According to LDA, PtTe₂ (space group Pa3̄) has a longitudinal speed of sound in a polycrystal of 3.847 km/s, a transverse speed of sound in a polycrystal of 1.771 km/s and an elastic Debye temperature of 206.0 K.
According to r²SCAN, NiMn₂PdPt₂Ru₂ (space group C2/m) (cell parameters taken from Fe₂Pt₂PdMn₂Ni) has a longitudinal speed of sound in a polycrystal of 4.750 km/s, a transverse speed of sound in a polycrystal of 2.310 km/s and an elastic Debye temperature of 321.1 K.
At the SevenNet-0 (machine-learned potential) level, CuPd₇ (space group Fm3̄m) shows a longitudinal speed of sound in a polycrystal of 4.423 km/s, a transverse speed of sound in a polycrystal of 1.889 km/s and an elastic Debye temperature of 257.3 K.
At the PET-MAD-S 1.6 (machine-learned potential) level, RbCs₂AsF₆ (space group Fm3̄m) shows a longitudinal speed of sound in a polycrystal of 3.509 km/s, a transverse speed of sound in a polycrystal of 1.807 km/s and an elastic Debye temperature of 218.6 K.
According to PBEsol, ordered Mg₀.₂₅Zn₀.₇₅Po (space group P4̄3m) has a longitudinal speed of sound in a polycrystal of 2.943 km/s, a transverse speed of sound in a polycrystal of 1.475 km/s and an elastic Debye temperature of 154.6 K.
According to r²SCAN, PdPt₃Fe₄ (space group Pmmm) has a longitudinal speed of sound in a polycrystal of 4.825 km/s, a transverse speed of sound in a polycrystal of 2.483 km/s and an elastic Debye temperature of 344.7 K.
At the r²SCAN level, NbCo4Pt (space group F-43m) (remark: doubtful) shows a longitudinal speed of sound in a polycrystal of 5.403 km/s, a transverse speed of sound in a polycrystal of 2.702 km/s and an elastic Debye temperature of 388.0 K.
According to HSE06, Cu3Au-type Cu₃Pd has a longitudinal speed of sound in a polycrystal of 4.503 km/s, a transverse speed of sound in a polycrystal of 2.072 km/s and an elastic Debye temperature of 297.1 K. As measured, Cu3Pd (Fm-3m) has a Debye temperature of 323 K (calorimetric, disordered).
According to SevenNet-0 (machine-learned potential), InCa (space group Pm3̄m) (cell parameters taken from CaLi) has a longitudinal speed of sound in a polycrystal of 2.874 km/s, a transverse speed of sound in a polycrystal of 1.339 km/s and an elastic Debye temperature of 142.4 K.
At the PET-OMat-S (machine-learned potential) level, In₂Sc₆N (space group Fm3̄m) shows a longitudinal speed of sound in a polycrystal of 5.609 km/s, a transverse speed of sound in a polycrystal of 3.363 km/s and an elastic Debye temperature of 404.7 K.
According to MACE-MPA-0 (machine-learned potential), Cu₂Pd₆B (space group Fm3̄m) (cell parameters taken from Pd₆Ag₂B) has a longitudinal speed of sound in a polycrystal of 3.915 km/s, a transverse speed of sound in a polycrystal of 1.964 km/s and an elastic Debye temperature of 265.0 K.
At the MACE-MPA-0 (machine-learned potential) level, PbSr₃O₄ (space group Pm3̄m) shows a longitudinal speed of sound in a polycrystal of 4.910 km/s, a transverse speed of sound in a polycrystal of 2.783 km/s and an elastic Debye temperature of 352.8 K.
At the r²SCAN level, NiCaBr₆ (space group R3̄) (remark: doubtful: two programs disagree under PBEsol) shows a longitudinal speed of sound in a polycrystal of 3.110 km/s.
At the PBEsol level, InZn₆SrBa (space group P3̄m1) (P3̄m1 configuration, 100% heteroatomic pairs) shows a longitudinal speed of sound in a polycrystal of 3.223 km/s, a transverse speed of sound in a polycrystal of 1.435 km/s and an elastic Debye temperature of 174.1 K.
According to MACE-MPA-0 (machine-learned potential), PtCo₄Fe (space group F4̄3m) has a longitudinal speed of sound in a polycrystal of 5.701 km/s, a transverse speed of sound in a polycrystal of 3.000 km/s and an elastic Debye temperature of 433.9 K.
According to EAM (force field), TiPdNi4 (space group F-43m) has a longitudinal speed of sound in a polycrystal of 5.311 km/s, a transverse speed of sound in a polycrystal of 2.769 km/s and an elastic Debye temperature of 395.2 K.